Simulation summary

Q: What does ωB97M-V//ωB97X-D3(BJ) give for gaseous Zr(OH)3 (name: trihydroxozirconium)?
A: The energy of the optimised cation relative to the vertically ionised molecule is -0.23 eV and the negative-ion energy change on relaxing from the neutral's geometry is -0.07 eV.

Q: What does PBEsol on rescaled r2SCAN geometries (VASP) give for selenium on an antimony site at an antiphase domain boundary lying on (110) in GaSb [#216] (charge +1, relative to its site in the bulk) (remark: not checked against measurements)?
A: The site energy ΔE with a coordination shell of 3 Ga and 1 Sb, 1.2 Å from the central plane of the planar defect is 0.289 eV and the segregation energy at a site with 4 gallium neighbours, 3.2 Å from the fault centre is -0.031 eV.

Task: estimate the DFT (PBEsol) result for the band of the scissor of SiH2 bonded to Cl and O (mixed with the wag of SiH2 bonded to Cl and O; one mode per cell) at the reacting site after the step O-H* + SiH2Cl2 → O-SiH2Cl* + HCl on OH-terminated α-Al2O3(0001) with 15.3 bridging OH nm⁻² (1.4 nm² cell) (remark: not checked against measurements; the product may have lower forms; rough, from few k-points).
Answer: sum of the two in-plane components of the infrared intensity per cell 0.4 km/mol

Task: estimate the DFT (r2SCAN) result for an extra Li atom in amorphous phosphosilicate with eight Si per P (charge +1, mean over cells' lowest sites) (remark: the glass is a bond-switching model).
Answer: Bader charge of Li 0.93 e and M_tot 0 μ_B

Q: What does DFT (r2SCAN) give for an In atom (bonded to 3 O and 1 H; to 4 O without the defect; 1.87 Å from the defect) at an O vacancy holding one H (charge +1; as H on metal; the missing O was bonded to 2 In and 1 Ga; nearest metals Ga at 1.9 Å, In at 2.4 Å, In at 2.9 Å, Zn at 3.3 Å and Zn at 4.0 Å) in amorphous InGaZnO4 of low density (4.75 g/cm³) (remark: such values missed their lab check, which had only other elements; a learned potential made the glass)?
A: The C_Q(¹¹⁵In) is 330 MHz and the asymmetry ηQ of the quadrupole coupling tensor is 0.53.

Q: What does rev-vdW-DF2//r2SCAN+rVV10 give for the etch step (*N)2(*NH)SiBr + HF(g) → (*N)2SiBrF···*NH2 (HF adding across the Si-N back bond (to *NH)) on β-Si3N4(0001) with 6.0 NH2 and 6.0 NH per nm² (1.50 nm² cell) (remark: r2SCAN+rVV10 missed its lab check on barriers; a higher saddle may lie on the way; other bonds change too; the product isn't quite the equation's)?
A: The reverse activation energy is 1.51 eV.

Q: What does hybrid DFT (HSE06) give for N_Ga in wurtzite GaN [#186] (in its lowest form at each charge) (remark: not checked against measurements)?
A: The (0/1+) defect level above the top of the valence band is 1.84 eV, the pressure coefficient of ε(+1/0) − EV is 6 meV/GPa and the pressure coefficient of EC − ε(+1/0) is 32 meV/GPa.

Task: estimate the DFT-LDA result for P42/nmc-phase ZrO2 whose cation sites are 3.12% Ca and whose O sites are 1.56% vacant, the vacancies compensating the dopant (clamped to the polar phase's (001) plane at -1% biaxial strain, in its own lowest orientation, one quasi-random Zr31CaO63 cell) (remark: not checked against measurements).
Answer: ε∞ (mean) 5.50

Task: estimate the LC-ωPBE-D3(BJ)/SMD//B3LYP-D4 with no outer waters and a literature proton hydration energy result for [Co(C6H6O7)(H2O)3] = [Co(C6H5O7)(H2O)3]⁻ + H⁺ in aqueous solution (ligand, in any protonation state: citrate) (remark: the same calculation in ωB97M-V/SMD missed its lab check; the method's mean absolute error on like measurements is 4.1 log units).
Answer: −log Ka at 25 °C 4.9

Q: What does harmonic transition-state theory on rev-vdW-DF2 give for breakdown of Al(CH3)2Cl already adsorbed on nickel (111) into Al(CH3)Cl* and CH3* (remark: this method missed its lab check on barriers; it probably has a faster way to split)?
A: The log₁₀(k_−1/s⁻¹), reverse step, per site with θ = 1 for each reacting adsorbate, T = 300 °C is 8.5 and the common logarithm of the reaction probability per molecule striking the surface from the gas at 300 °C is 0.0.

Task: estimate the HSE06 on r2SCAN geometries result for an O atom (bonded to 3 In and 1 Zn; 2.86 Å from the defect) at an O vacancy holding one H (charge -1; as H on metal; the missing O was bonded to 2 In and 1 Ga; nearest metals In at 1.7 Å, In at 1.8 Å, In at 2.1 Å, In at 3.0 Å and In at 3.6 Å) in amorphous multicomponent oxide with In, Ga and Zn cations in a mole ratio of 4:1:1 (remark: such values missed their lab check; a learned potential made the glass; it may ionize in a larger cell; metals trap two of the electrons, and in HSE06 such forms are almost never as stable as charge +1).
Answer: ¹⁷O QCC (C_Q) 3.14 MHz

Task: estimate the CCSD(T)//ωB97X-D3(BJ) result for the gas-phase dissociative ionization e⁻ + dmamp → CH2NMe2 + Me2CO⁺ + 2 e⁻ (parent molecule: 1-dimethylamino-2-methyl-2-propoxyl radical) (remark: not checked against measurements).
Answer: thermochemical onset at 0 K 9.40 eV

Task: estimate the r2SCAN + Landauer transport result for an interstitial O impurity at the (1 -4 0)/(-10 -2 7) asymmetric Σ51 boundary, 48.9°, in bcc Mo (site ranked 2 of 121 from the most stable by a learned potential, 0.81 solute atoms per nm²) (remark: this method missed its lab check on pure metals' clean boundaries).
Answer: increase in resistance-area product over the clean boundary 0.036 fΩ m², specific resistance (resistance × area) 1.05 fΩ m², average reflection probability R for electrons incident from the (1 -4 0) grain 57.2 %, average reflection probability R for electrons incident from the (-10 -2 7) grain 55.0 % and ballistic Landauer conductance per unit area 0.5322 ×10¹⁵ S/m²

Task: estimate the HISS + transition-state theory with a kT/h prefactor result for a silicon dangling bond with three carbon back bonds near the interface between SiO2 and the polar surfaces of 4H-SiC (0.8 Å into the 4H-SiC from interface 1, the Si face, (0001), of 4H-SiC against SiO2, total charge 0, reaction: Si• + H2O → Si-OH + H) (remark: one path at one site in one model; the released atom ends up bonded, not free; not checked against measurements).
Answer: base-10 logarithm of the zero-point-corrected forward rate in s⁻¹ at 125 °C -2.8, base-10 logarithm of the zero-point-corrected forward rate in s⁻¹ at 400 °C 3.8, log10 kr (s⁻¹, ZPE-corrected, T = 125 °C) -24.0 and log10 kr (s⁻¹, ZPE-corrected, T = 400 °C) -8.7

Q: What does HISS give for interstitial H in amorphous In-Ga-Zn oxide (In:Ga:Zn = 2:3:1) (remark: a learned potential made the glass; not checked against measurements; only 13 of 32 sites gave a value; in r2SCAN it would probably ionise first at some sites; a larger cell would probably lower r2SCAN's barrier at some sites)?
A: The inter-site standard deviation of the lowest single-step barrier, metal-bound H to hydroxyl, charge -1 is 0.47 eV.

Task: estimate the HSE06 on r2SCAN geometries result for an O atom (neighbours Ga at 1.87 Å (which has 4 O), In at 2.11 Å (3 O), In at 2.17 Å (5 O); 3.24 Å from the defect) at an O vacancy (charge +1; the missing O was bonded to 1 In and 2 Ga; nearest metals In at 1.6 Å, Ga at 2.6 Å, Ga at 3.1 Å, Zn at 3.3 Å and Ga at 3.4 Å) in amorphous multicomponent oxide with In, Ga and Zn cations in a mole ratio of 1:4:1 (remark: not checked against measurements; a learned potential made the glass; this form is never the stable one in HSE06).
Answer: contact hyperfine parameter for O-17 -64.0 MHz, smallest-magnitude ¹⁷O A-tensor principal component -55.4 MHz, ¹⁷O hyperfine coupling Ayy (intermediate-magnitude principal value) -55.7 MHz and ¹⁷O hyperfine coupling Azz (largest-magnitude principal value) -81.0 MHz